Relaxed structures from a DFT study of interstitial Be at the 90° Shockley partial in Si (Fd-3m)

They can include metastable forms and reference structures, such as a clean host or a free molecule. Learned potentials proposed many of the starting structures, and made any amorphous part.

The defect in the dipole's cell (BeSi576, charge -1, net moment 1 μB), relaxed in r2SCAN:
577
Lattice="18.8433 -18.9121 -0.0004 21.0148 18.9121 -0.0003 0 0 15.3992" pbc="T T T"
Si 16.468 -12.984 0.038
Si 23.089 -12.987 0.042
Si 18.681 -12.197 0.034
Si 25.26 -12.15 0.037
Si 11.933 -9.851 0.028
Si 9.707 -5.791 0.045
Si 30.73 5.792 0.04
Si 32.957 6.664 0.042
Si 26.262 9.047 0.01
Si 28.499 9.85 0.034
Si 15.176 12.17 0.019
Si 21.759 12.211 0.032
Si 17.354 12.995 0.025
Si 23.974 12.999 0.045
Si 21.016 -16.15 0.092
Si 16.576 -15.342 0.073
Si 7.479 -6.661 0.05
Si 9.698 -3.374 0.066
Si 31.824 -2.914 0.073
Si 5.074 -2.748 0.102
Si 38.021 -0.389 0.131
Si 35.385 2.763 0.077
Si 8.651 2.902 0.127
Si 30.748 3.379 0.054
Si 4.348 3.571 0.096
Si 17.265 15.344 0.066
Si 23.878 15.359 0.082
Si 19.44 16.159 0.075
Si 2.494 0.405 0.175
Si 35.796 0.418 0.15
Si 4.749 -0.391 0.251
Si 31.452 -0.631 0.416
Si 9.093 0.623 0.529
Si 11.36 0.631 1.425
Si 29.27 -0.555 1.498
Si 15.738 -0.397 1.693
Si 24.626 0.41 1.693
Si 13.147 -3.476 1.823
Si 19.888 -3.546 1.833
Si 26.459 -3.548 1.819
Si 28.676 -2.821 1.808
Si 15.444 -2.743 1.821
Si 22.119 -2.738 1.827
Si 22.377 -0.388 1.765
Si 17.996 0.395 1.76
Si 18.288 2.743 1.82
Si 24.97 2.744 1.844
Si 11.779 2.914 1.784
Si 20.524 3.549 1.837
Si 13.993 3.601 1.804
Si 14.056 5.94 1.843
Si 15.297 -9.838 1.925
Si 21.952 -9.837 1.918
Si 28.523 -9.785 1.868
Si 17.526 -9.055 1.915
Si 24.148 -9.023 1.91
Si 30.736 -6.761 1.869
Si 17.554 -6.694 1.876
Si 24.171 -6.677 1.874
Si 13.083 -5.857 1.878
Si 19.783 -5.903 1.87
Si 26.38 -5.893 1.853
Si 27.278 3.449 1.855
Si 27.348 5.837 1.905
Si 20.636 5.909 1.872
Si 16.263 6.707 1.866
Si 22.869 6.7 1.885
Si 9.69 6.809 1.862
Si 16.284 9.051 1.902
Si 22.903 9.063 1.919
Si 11.905 9.831 1.869
Si 25.135 9.848 1.933
Si 18.482 9.854 1.914
Si 17.706 -16.141 2.009
Si 19.902 -15.346 2.009
Si 13.106 -13.015 1.969
Si 19.794 -12.99 1.966
Si 15.328 -12.207 1.959
Si 21.991 -12.192 1.96
Si 10.816 -9.031 1.956
Si 10.828 -6.626 1.958
Si 32.928 -5.979 1.951
Si 6.323 -5.888 1.979
Si 32.883 -3.651 2.002
Si 6.25 -3.515 2.015
Si 35.022 -2.769 1.996
Si 8.47 -2.648 2.026
Si 32.004 2.64 1.983
Si 5.445 2.772 2.032
Si 34.206 3.529 1.994
Si 7.572 3.667 2.039
Si 7.512 5.999 1.968
Si 29.603 6.614 1.958
Si 29.615 9.022 1.959
Si 18.447 12.208 1.951
Si 25.111 12.218 1.964
Si 20.645 13.004 1.962
Si 20.545 15.36 2.002
Si 22.741 16.153 2.014
Si 1.429 -0.397 2.096
Si 34.797 -0.408 2.086
Si 39.041 0.412 2.081
Si 32.586 0.33 2.188
Si 5.813 0.424 2.202
Si 8.091 -0.309 2.387
Si 12.375 -0.304 3.42
Be 29.598 0.361 3.486
Si 14.666 0.407 3.593
Si 25.376 -2.807 3.745
Si 12.025 -2.646 3.74
Si 25.477 -0.473 3.656
Si 19.066 -0.403 3.692
Si 21.311 0.409 3.703
Si 15.001 2.751 3.72
Si 17.223 3.54 3.747
Si 10.778 3.763 3.734
Si 18.633 -9.849 3.845
Si 25.229 -9.814 3.839
Si 14.167 -9.053 3.846
Si 20.845 -9.058 3.838
Si 27.425 -9.032 3.795
Si 14.196 -6.672 3.807
Si 20.866 -6.704 3.8
Si 27.426 -6.709 3.782
Si 29.641 -6.01 3.784
Si 16.446 -5.905 3.796
Si 23.074 -5.906 3.794
Si 29.643 -3.695 3.754
Si 23.157 -3.561 3.76
Si 16.545 -3.543 3.752
Si 18.802 -2.754 3.754
Si 28.366 2.662 3.819
Si 21.609 2.757 3.76
Si 23.869 3.549 3.77
Si 17.328 5.897 3.786
Si 23.977 5.91 3.805
Si 10.783 6.069 3.774
Si 13.002 6.748 3.772
Si 19.544 6.699 3.799
Si 26.231 6.677 3.822
Si 13.003 9.07 3.792
Si 19.576 9.058 3.835
Si 15.202 9.841 3.832
Si 21.791 9.851 3.847
Si 21.015 -16.15 3.944
Si 16.563 -15.351 3.927
Si 16.46 -12.993 3.89
Si 23.089 -12.987 3.892
Si 18.673 -12.206 3.885
Si 25.26 -12.149 3.886
Si 11.931 -9.858 3.877
Si 7.48 -6.659 3.898
Si 9.708 -5.79 3.894
Si 9.699 -3.373 3.915
Si 31.78 -2.849 3.907
Si 35.369 2.754 3.934
Si 30.752 3.326 3.895
Si 4.347 3.572 3.947
Si 30.723 5.767 3.886
Si 32.951 6.652 3.89
Si 26.261 9.057 3.852
Si 28.5 9.854 3.88
Si 15.171 12.175 3.875
Si 21.759 12.212 3.883
Si 17.348 13.002 3.881
Si 23.975 12.999 3.894
Si 17.255 15.354 3.927
Si 23.878 15.359 3.934
Si 19.431 16.163 3.934
Si 5.074 -2.748 3.953
Si 37.977 -0.389 4.017
Si 2.493 0.405 4.031
Si 27.55 0.427 4.031
Si 8.652 2.902 3.976
Si 31.499 -0.518 4.1
Si 4.748 -0.391 4.103
Si 35.727 0.401 4.058
Si 9.096 0.623 4.378
Si 11.363 0.631 5.274
Si 28.984 -0.561 5.542
Si 15.739 -0.397 5.543
Si 17.996 0.394 5.612
Si 24.547 0.41 5.622
Si 11.781 2.914 5.633
Si 28.522 -9.787 5.716
Si 30.733 -6.77 5.71
Si 17.549 -6.699 5.726
Si 24.152 -6.695 5.724
Si 13.084 -5.856 5.727
Si 19.778 -5.909 5.721
Si 26.356 -5.922 5.705
Si 19.879 -3.552 5.686
Si 26.414 -3.586 5.686
Si 13.148 -3.476 5.672
Si 28.619 -2.868 5.662
Si 15.445 -2.743 5.671
Si 22.106 -2.745 5.685
Si 22.323 -0.393 5.653
Si 18.287 2.742 5.669
Si 24.967 2.746 5.688
Si 20.523 3.549 5.686
Si 27.26 3.529 5.727
Si 13.995 3.6 5.653
Si 14.057 5.939 5.692
Si 20.636 5.908 5.72
Si 16.263 6.706 5.715
Si 22.869 6.701 5.733
Si 9.69 6.808 5.71
Si 11.905 9.824 5.713
Si 13.091 -13.026 5.821
Si 19.789 -12.995 5.816
Si 15.317 -12.215 5.808
Si 21.986 -12.199 5.811
Si 15.291 -9.845 5.775
Si 21.944 -9.846 5.768
Si 17.52 -9.061 5.765
Si 10.818 -9.028 5.803
Si 24.139 -9.037 5.76
Si 10.83 -6.624 5.806
Si 32.908 -5.951 5.792
Si 6.325 -5.888 5.828
Si 32.846 -3.611 5.84
Si 34.181 3.514 5.847
Si 27.338 5.896 5.758
Si 7.512 5.999 5.817
Si 29.605 6.623 5.803
Si 29.618 9.026 5.802
Si 16.284 9.051 5.752
Si 22.904 9.064 5.767
Si 25.135 9.848 5.781
Si 18.482 9.855 5.763
Si 18.445 12.209 5.801
Si 25.112 12.218 5.813
Si 20.644 13.003 5.812
Si 17.702 -16.143 5.861
Si 19.898 -15.35 5.861
Si 6.252 -3.515 5.865
Si 34.989 -2.753 5.853
Si 8.472 -2.648 5.875
Si 1.425 -0.399 5.95
Si 39.035 0.41 5.94
Si 31.96 2.645 5.864
Si 5.445 2.771 5.882
Si 7.572 3.667 5.888
Si 20.542 15.359 5.853
Si 22.739 16.152 5.866
Si 34.608 -0.408 5.983
Si 32.303 0.298 6.124
Si 5.815 0.424 6.051
Si 8.094 -0.309 6.236
Si 12.376 -0.304 7.27
Si 14.668 0.407 7.444
Si 27.908 0.379 7.39
Si 25.658 -0.386 7.505
Si 27.42 -9.046 7.645
Si 27.416 -6.727 7.631
Si 29.634 -6.045 7.626
Si 16.445 -5.906 7.647
Si 23.085 -5.889 7.645
Si 29.631 -3.742 7.593
Si 16.542 -3.544 7.604
Si 23.179 -3.535 7.611
Si 18.798 -2.755 7.608
Si 25.394 -2.736 7.598
Si 12.027 -2.646 7.589
Si 19.047 -0.403 7.557
Si 21.283 0.412 7.581
Si 28.378 2.692 7.634
Si 15.001 2.751 7.57
Si 21.603 2.759 7.612
Si 17.224 3.538 7.597
Si 23.864 3.55 7.616
Si 10.778 3.764 7.583
Si 17.329 5.895 7.634
Si 10.783 6.07 7.622
Si 13.002 6.749 7.621
Si 19.544 6.699 7.649
Si 13.002 9.07 7.639
Si 16.456 -12.993 7.739
Si 23.087 -12.991 7.742
Si 18.671 -12.205 7.734
Si 25.258 -12.155 7.736
Si 11.93 -9.854 7.727
Si 18.635 -9.846 7.695
Si 25.224 -9.822 7.689
Si 14.167 -9.052 7.696
Si 20.848 -9.052 7.688
Si 7.481 -6.66 7.747
Si 14.194 -6.672 7.657
Si 20.873 -6.695 7.651
Si 9.709 -5.79 7.743
Si 30.72 5.791 7.74
Si 23.972 5.913 7.656
Si 26.222 6.694 7.681
Si 32.949 6.659 7.741
Si 19.576 9.057 7.683
Si 26.256 9.067 7.708
Si 15.198 9.849 7.675
Si 21.792 9.851 7.696
Si 28.5 9.852 7.728
Si 15.163 12.187 7.712
Si 21.76 12.21 7.731
Si 17.342 13.006 7.728
Si 23.975 12.998 7.743
Si 21.015 -16.152 7.793
Si 16.556 -15.353 7.776
Si 9.7 -3.373 7.764
Si 31.758 -2.869 7.786
Si 5.075 -2.749 7.801
Si 35.358 2.753 7.785
Si 8.653 2.902 7.825
Si 30.725 3.377 7.755
Si 4.347 3.569 7.796
Si 17.242 15.358 7.772
Si 23.879 15.358 7.782
Si 19.421 16.162 7.781
Si 37.942 -0.393 7.857
Si 2.497 0.404 7.879
Si 35.674 0.395 7.898
Si 4.752 -0.392 7.952
Si 31.264 -0.593 8.121
Si 9.098 0.624 8.226
Si 11.363 0.632 9.122
Si 29.024 -0.586 9.17
Si 15.733 -0.396 9.401
Si 26.422 -3.577 9.521
Si 13.146 -3.475 9.524
Si 19.887 -3.545 9.537
Si 28.636 -2.881 9.496
Si 15.443 -2.743 9.523
Si 22.119 -2.737 9.534
Si 22.373 -0.386 9.491
Si 17.988 0.396 9.475
Si 24.62 0.412 9.452
Si 18.285 2.744 9.522
Si 24.961 2.755 9.541
Si 11.78 2.915 9.482
Si 13.994 3.601 9.502
Si 20.521 3.551 9.54
Si 14.056 5.941 9.542
Si 15.292 -9.843 9.625
Si 21.946 -9.843 9.618
Si 28.521 -9.791 9.567
Si 17.523 -9.058 9.616
Si 24.142 -9.033 9.61
Si 30.734 -6.778 9.56
Si 17.553 -6.695 9.577
Si 24.159 -6.689 9.573
Si 32.913 -5.969 9.646
Si 13.083 -5.856 9.577
Si 19.783 -5.903 9.572
Si 26.364 -5.916 9.552
Si 27.258 3.501 9.563
Si 20.634 5.91 9.572
Si 27.335 5.875 9.599
Si 16.263 6.707 9.56
Si 22.867 6.701 9.585
Si 9.69 6.804 9.56
Si 16.283 9.052 9.593
Si 22.903 9.064 9.618
Si 11.904 9.818 9.564
Si 18.482 9.855 9.61
Si 25.133 9.854 9.636
Si 18.445 12.209 9.646
Si 17.701 -16.143 9.707
Si 19.898 -15.349 9.708
Si 13.091 -13.022 9.671
Si 19.79 -12.994 9.665
Si 15.318 -12.213 9.659
Si 21.987 -12.197 9.66
Si 10.816 -9.028 9.654
Si 10.828 -6.624 9.657
Si 6.325 -5.889 9.677
Si 32.848 -3.635 9.699
Si 6.253 -3.516 9.713
Si 34.985 -2.758 9.706
Si 8.472 -2.649 9.724
Si 31.955 2.652 9.708
Si 5.447 2.77 9.731
Si 34.179 3.517 9.699
Si 7.574 3.666 9.738
Si 7.512 5.997 9.667
Si 29.598 6.626 9.657
Si 29.613 9.031 9.656
Si 25.112 12.222 9.665
Si 20.644 13.003 9.659
Si 20.542 15.359 9.697
Si 22.74 16.151 9.712
Si 1.421 -0.4 9.79
Si 34.607 -0.412 9.848
Si 39.026 0.408 9.772
Si 5.822 0.424 9.898
Si 32.308 0.302 9.999
Si 8.098 -0.31 10.085
Si 12.369 -0.302 11.121
Si 28.034 0.314 11.183
Si 25.738 -0.391 11.332
Si 14.658 0.409 11.296
Si 29.643 -3.734 11.442
Si 25.417 -2.735 11.442
Si 12.024 -2.646 11.44
Si 19.07 -0.4 11.405
Si 21.322 0.41 11.424
Si 14.998 2.753 11.421
Si 17.22 3.543 11.448
Si 10.778 3.762 11.434
Si 18.639 -9.842 11.545
Si 25.227 -9.818 11.539
Si 14.169 -9.05 11.546
Si 20.853 -9.047 11.538
Si 27.423 -9.041 11.495
Si 14.196 -6.67 11.507
Si 20.881 -6.689 11.501
Si 27.423 -6.72 11.479
Si 29.642 -6.04 11.475
Si 16.449 -5.903 11.497
Si 23.094 -5.883 11.494
Si 16.546 -3.541 11.455
Si 23.196 -3.527 11.46
Si 18.805 -2.752 11.459
Si 28.395 2.658 11.466
Si 21.607 2.76 11.464
Si 23.868 3.551 11.473
Si 17.326 5.9 11.484
Si 23.973 5.913 11.508
Si 10.783 6.068 11.474
Si 13.001 6.747 11.472
Si 19.542 6.7 11.499
Si 26.226 6.683 11.527
Si 13.002 9.069 11.492
Si 19.575 9.058 11.532
Si 15.203 9.835 11.523
Si 21.791 9.85 11.546
Si 21.018 -16.15 11.639
Si 16.562 -15.349 11.624
Si 16.461 -12.989 11.588
Si 23.089 -12.988 11.591
Si 18.675 -12.201 11.584
Si 25.26 -12.152 11.585
Si 11.931 -9.852 11.578
Si 7.479 -6.658 11.599
Si 9.707 -5.789 11.594
Si 9.698 -3.373 11.615
Si 31.778 -2.883 11.647
Si 5.076 -2.75 11.649
Si 35.366 2.757 11.632
Si 30.732 3.376 11.605
Si 4.349 3.571 11.644
Si 30.721 5.792 11.591
Si 32.952 6.662 11.592
Si 26.258 9.061 11.557
Si 28.498 9.856 11.582
Si 15.174 12.166 11.559
Si 21.76 12.21 11.579
Si 17.347 13.001 11.575
Si 23.976 12.998 11.595
Si 17.252 15.353 11.618
Si 23.88 15.357 11.631
Si 19.429 16.16 11.627
Si 37.963 -0.393 11.7
Si 2.504 0.405 11.715
Si 35.705 0.4 11.739
Si 8.652 2.901 11.676
Si 4.756 -0.392 11.794
Si 31.333 -0.602 12.027
Si 9.094 0.623 12.079
Si 29.082 -0.598 13.034
Si 11.359 0.632 12.976
Si 15.732 -0.396 13.244
Si 22.421 -0.384 13.335
Si 17.988 0.397 13.313
Si 24.693 0.405 13.295
Si 11.779 2.914 13.334
Si 28.522 -9.788 13.417
Si 30.737 -6.771 13.413
Si 17.558 -6.691 13.427
Si 24.166 -6.684 13.423
Si 13.083 -5.856 13.427
Si 19.79 -5.899 13.422
Si 26.372 -5.911 13.402
Si 26.439 -3.571 13.372
Si 13.145 -3.475 13.373
Si 19.897 -3.54 13.386
Si 28.658 -2.883 13.354
Si 15.442 -2.742 13.371
Si 22.133 -2.732 13.383
Si 18.284 2.746 13.371
Si 24.98 2.751 13.39
Si 27.28 3.487 13.402
Si 13.993 3.602 13.354
Si 20.521 3.552 13.389
Si 14.055 5.942 13.394
Si 20.633 5.91 13.422
Si 27.343 5.864 13.444
Si 16.262 6.707 13.414
Si 22.868 6.701 13.436
Si 9.69 6.806 13.411
Si 16.284 9.05 13.448
Si 11.904 9.823 13.416
Si 13.099 -13.016 13.52
Si 19.795 -12.99 13.514
Si 15.325 -12.208 13.508
Si 21.991 -12.193 13.509
Si 15.297 -9.838 13.475
Si 21.951 -9.839 13.468
Si 17.527 -9.054 13.465
Si 10.816 -9.028 13.505
Si 24.146 -9.029 13.46
Si 10.828 -6.623 13.507
Si 32.928 -5.993 13.49
Si 6.323 -5.889 13.529
Si 32.882 -3.669 13.539
Si 34.193 3.525 13.547
Si 7.512 5.998 13.517
Si 29.602 6.627 13.508
Si 29.614 9.03 13.507
Si 22.902 9.063 13.469
Si 25.135 9.844 13.488
Si 18.483 9.852 13.46
Si 18.449 12.205 13.494
Si 25.111 12.216 13.517
Si 20.647 13.001 13.508
Si 20.548 15.356 13.545
Si 17.711 -16.139 13.553
Si 19.905 -15.345 13.556
Si 6.251 -3.515 13.565
Si 35.007 -2.764 13.552
Si 8.47 -2.649 13.576
Si 1.443 -0.398 13.63
Si 39.063 0.416 13.604
Si 31.974 2.656 13.556
Si 5.445 2.771 13.581
Si 7.572 3.666 13.588
Si 22.744 16.152 13.559
Si 34.67 -0.411 13.689
Si 5.813 0.423 13.749
Si 8.091 -0.31 13.936
Si 32.4 0.318 13.854
Si 12.371 -0.304 14.97
Si 28.111 0.319 15.078
Si 14.662 0.408 15.144
Si 19.065 -0.402 15.239
Si 25.793 -0.394 15.197
Si 21.314 0.409 15.246
Si 27.425 -9.036 15.346
Si 27.429 -6.714 15.332
Si 29.646 -6.025 15.33
Si 16.447 -5.904 15.345
Si 23.099 -5.879 15.344
Si 29.664 -3.716 15.308
Si 16.545 -3.542 15.302
Si 23.203 -3.524 15.31
Si 18.802 -2.753 15.303
Si 25.427 -2.73 15.291
Si 12.024 -2.647 15.29
Si 28.415 2.662 15.316
Si 14.999 2.751 15.271
Si 21.61 2.758 15.31
Si 17.221 3.541 15.298
Si 23.873 3.545 15.319
Si 10.777 3.764 15.284
Si 17.327 5.898 15.336
Si 10.783 6.07 15.324
Si 13 6.751 15.324
Si 13.002 9.074 15.344
Si 18.643 -9.838 15.395
Si 25.229 -9.816 15.389
Si 14.17 -9.049 15.396
Si 20.856 -9.044 15.388
Si 14.196 -6.669 15.356
Si 20.885 -6.686 15.351
Si 23.976 5.908 15.357
Si 19.543 6.7 15.35
Si 26.234 6.663 15.381
Si 19.575 9.058 15.384
Si 15.203 9.837 15.379
Si 21.79 9.851 15.397
